Computed values

* amorphous SiO2 with 4.1 Si-CH3 groups/nm², C atom (in C2H5; bonded to 2 H and C, and to Si of the surface) of reacted AlEt3 (split into C4H10Al (on O) and C2H5 (on Si)), coverage 0.69 per nm²: r2SCAN+rVV10 (remark: one small patch, and a learned potential made the glass; other products may be lower) C-H bond length (min) 1.09 Å, d_max(C–H) 1.10 Å, carbon–carbon bond length 1.53 Å, bond length between adsorbate C and surface Si 1.88 Å, vertical distance above the highest heavy atom of the adsorbate-free surface -0.3 Å
* Mo(110), with half a layer of O in threefold hollows (2×1), C atom (bonded to 3 H and C) of intact adsorbed acetic acid, coverage 0.89 per nm²: r2SCAN+rVV10 C-H bond length (min) 1.09 Å, d_max(C–H) 1.10 Å, carbon–carbon bond length 1.48 Å, vertical distance above the highest heavy atom of the adsorbate-free surface 2.8 Å
* adsorbate-free Ru(0001), C atom (in CH3; bonded to 3 H, and to 3 Ru of the surface) of the adsorbed product of the step NMe2* → NMe* + CH3* (earlier: NMe2 is adsorbed alone), coverage 0.99 per nm²: r2SCAN+rVV10 (remark: the product may have lower forms) C-H bond length (min) 1.11 Å, d_max(C–H) 1.12 Å, min. C-Ru bond length (to surface) 2.27 Å, maximum bond length r_max(C–Ru_surf) 2.30 Å, vertical distance above the highest heavy atom of the adsorbate-free surface 1.7 Å
* clean RuAl(110), C atom (bonded to 2 H and 2 C; one of 2 alike) of intact adsorbed BuSH, coverage 1.00 per nm²: r2SCAN+rVV10 (remark: at best metastable, as a reacted form is lower) C-H bond length (min) 1.09 Å, d_max(C–H) 1.10 Å, carbon–carbon bond length 1.53 Å, vertical distance above the highest heavy atom of the adsorbate-free surface 4.2 Å